crystal & case & functional & remark & result \\
\hline
AlN & platinum on the aluminum site, charge -2, spin 1/2, about C1 symmetry, nucleus: Al with 4 N at 1.82 to 1.90 Å, 3.02 Å from the atom with the most spin & HSE06 & the isotropic part lacks core polarization & isotropic component of the aluminum-27 hyperfine interaction 12.5 MHz; ²⁷Al anisotropic hyperfine constant b (A∥ = a + 2b) 1.48 MHz \\
W(110)-(2×1) with 0.5 ML of O in threefold hollow sites & surface W atom (bonded to O and 10 W, and to Cl and Mo of the adsorbate; 1.0 Å below the adsorbate-free surface's top heavy atom) beside reacted MoO2Cl2 (split into ClMoO2 (on W) and Cl (on W)), adsorbate coverage of 0.88 per nm² & RPBE ΔSCF on r2SCAN+rVV10 geometries & its lab check passed, but had no case like this; other products may be lower & BE(W 4f7/2) relative to the Fermi edge with single-line experimental calibration 31.61 eV; W 4f7/2 CLS relative to the substrate component 0.22 eV \\